[rev-vdW-DF2] atomic O adsorbed on Si-terminated NbSi2(10-12) precovered with 11.7 O per nm², 1.53 nm² cell (remark: the surface itself rearranges; the layer has a lower arrangement that the search missed; may include a further rebuilding of the surface): shortest bond from adsorbate O to surface Si = 1.66 Å
[optB88-vdW//rev-vdW-DF2] the reaction CH3CH(CH3)OH* → CH3CH(CH3)O* + H* on Rh(111) precovered with 1.9 (EtCp) per nm², 1.57 nm² cell (remark: the same calculation in rev-vdW-DF2 missed its lab check on clean surfaces' barriers; it binds differently on the clean surface; the clean surface's cell may differ in width): energy of the transition state less that on the clean surface, both relative to the gas = -0.10 eV
[rev-vdW-DF2] Co/Si-terminated CoSi2(110) with P at the transition state for inward diffusion, P coverage 1.2 atoms/nm², between the most stable subsurface sites at depths of up to 2.15 Å and 2.15–4.3 Å (remark: the saddle leads to a state with a displaced host atom): height of P above the clean surface's top atoms = -2.01 Å, distance from P to the nearest Co = 2.19 Å, distance from P to the nearest Si = 2.32 Å, Bader charge of P = -0.71 e
[r²SCAN on HSE06 geometries] β-Ga2O3, Ir_Ga, charge +1, spin 1/2, on the Ga site with 6 O at a mean 2.00 Å, about Cs symmetry, nucleus: O with 2 Ga at 1.86 to 1.98 Å and 1 Ir at 1.99 Å, 1.99 Å from the atom with the most spin, mean of 2 alike (remark: in a test radical the isotropic part was over 25% off the all-electron value): isotropic ¹⁷O hyperfine coupling a = -8.89 MHz, axial ¹⁷O hyperfine coupling b (A∥ = a + 2b) = -8.18 MHz
[r²SCAN on HSE06 geometries] β-Si3N4 (P63/m), interstitial Rh, charge 0, spin 1/2, about C1 symmetry, nucleus: N with 3 Si at 1.75 Å and 1 Rh at 2.38 Å, 2.38 Å from the atom with the most spin (remark: in a test radical the isotropic part was over 25% off the all-electron value): isotropic ¹⁴N hyperfine coupling a = 6.41 MHz, axial ¹⁴N hyperfine coupling b (A∥ = a + 2b) = 1.73 MHz
[r²SCAN+rVV10] V_S–H pair near the amorphous SiO2/1L MoS2 heterointerface, interface 1, 1.5 Å deep in the monolayer MoS2 (remark: one site in one model; a broken-symmetry spin state; not checked against measurements): binding energy (positive if bound) relative to a free H atom (charge -1 before and after) = 2.79 eV, binding energy (positive if bound) relative to a free H atom (Fermi level at the CBM of monolayer MoS2) = 2.79 eV
[r²SCAN molecular dynamics] hydroxylated α-Al2O3(0001), with 15.3 bridging OH per nm², one impact of a neutral 25 eV Ar atom, incident along the normal, on a line that passes 1.44 Å from H 0.8 Å above the top and 0.95 Å from O at the top, slab at 0 K (remark: one trajectory, not a mean): greatest depth of the Ar (below the host's highest atom, negative above it) = 0.80 Å, closest approach of the projectile to any Al atom = 2.36 Å, closest approach of the projectile to any H atom = 1.53 Å, closest approach of the projectile to any O atom = 1.76 Å
[PBEsol ΔSCF on r²SCAN+rVV10 geometries] (2×2)-O_fcc/Ir(111) at θ_O = 0.25, Cl atom (bonded to W, and to Ir of the surface; Cl-W 2.82 Å, Cl-surface Ir 2.34 Å) of intact adsorbed WOCl4, adsorption density 0.98 nm⁻² (remark: its lab check passed, but had no case like this; partly dissociated, with a bond stretched by over 18%; at best metastable, as a reacted form is lower; a bond of the surface opens): core-level Cl 2p3/2 binding energy (from the Fermi level, calibrated to one measured line) = 197.57 eV
[CCSD(T) with a fixed core hole on r²SCAN+rVV10 geometries] gaseous isopropanol (iPrOH), C atom (bonded to 3 H and C; one of 2 alike), molecule in isolation: core-level C 1s binding-energy shift (relative to C bonded to 4 H in gaseous CH4) = -0.27 eV
[HSE06] a C vacancy near the interface of SiO2 on 4H-SiC(11-20), 0.7 Å into the 4H-SiC from interface 1, at a site bonded to 4 Si (remark: one site in one model; this method missed its lab check): isotropic Si-29 hyperfine coupling of the atom with the most spin (charge state +1) = -704.6 MHz
[r2SCAN] Zr diffusion along the Σ11 (113)[1-10] symmetric tilt grain boundary in fcc Al (remark: this method missed its lab check): activation energy including any defect formation (along [1-10]) = 1.52 eV, activation energy including any defect formation (along [33-2]) = 2.00 eV, activation energy in the easiest direction minus the bulk's = -0.39 eV, activation energy in the easiest direction minus the bulk's, plus the segregation energy = -0.85 eV
[r2SCAN] amorphous In-Zn-O with In:Zn = 5:1, In atom (neighbours O at 2.18, 2.20, 2.22, 2.26 and 2.32 Å; H at 1.78 Å; nearest metal In at 3.08 Å; 1.78 Å from the defect) at interstitial H (charge -1; as H on metal; nearest metals In at 1.8 Å, In at 2.3 Å, In at 2.5 Å, In at 3.1 Å and In at 3.1 Å) (remark: such values missed their lab check, which had only other elements; a learned potential made the glass; usually not the lowest form at this charge; includes a lasting rearrangement of the glass): quadrupole coupling C_Q of ¹¹⁵In = -266 MHz, field-gradient asymmetry η = 0.71
[DD-RSH-CAM] InAl3P4 (P-43m), Ge on P's site, an ordered alloy (remark: this method missed its lab check on levels): zero phonon line (electron capture at charge 0) = 1.66 eV, relaxation energy (electron capture at charge 0) = 0.33 eV, mean phonon energy (electron capture at charge 0) = 31 meV, lower bound on the Huang Rhys factor (electron capture at charge 0) = 10.6, classical barrier to nonradiative capture (electron capture at charge 0) = 1.33 eV, emission peak if radiative (electron capture at charge 0) = 1.33 eV
[a mean-field microkinetic model on rev-vdW-DF2 (worse than guessing on published processes)] thermal ALD of NiSi on Ni/Si-terminated NiSi(010) (axes b < a < c) from Ni(iPr-amd)2, then SiH3CH3, doses: 10 Pa for 2 s then 100 Pa for 10 s, with 5 s purges, iPr-amd: N,N'-diisopropylacetamidinate (remark: this model missed its lab check; growth from the precursor alone may be false; the precursor already loosens a ligand as it lands; the model has no sink for the precursor's carbon, so any that stays limits growth; saturation is unsure, as dense layers rebuild the surface; no growth of NiSi, with solid Si3N4 favoured; that may be false, as this functional puts deposition too far uphill; not yet steady): net Ni growth per cycle (400 °C) = 0.00 atoms/nm², net Si growth per cycle (400 °C) = 0.0053 atoms/nm²
[r²SCAN with semicore states] amorphous In-Ga-O with In:Ga = 1:1, In atom (bonded to 5 O at 2.06 to 2.20 Å), no defects, quench #8 (remark: such values missed their lab check, which had only other elements; a learned potential made the glass; the sign means little, as η is near 1): quadrupole coupling C_Q of ¹¹⁵In = -168 MHz
[LAK on r²SCAN geometries] zinc-doped InAlP2 (P-4m2) with [Zn_Al] = 1.4×10²¹ cm⁻³ (12.5% of that sublattice), ordered alloy supercell, periodic charge-neutral doping, pristine r2SCAN lattice constants, SOC not included (remark: the same calculation in HSE06 missed its lab check): optical effective mass along c (undoped host with as many holes in rigid bands) = 0.758 m_e, optical effective mass perpendicular to c (undoped host with as many holes in rigid bands) = 0.720 m_e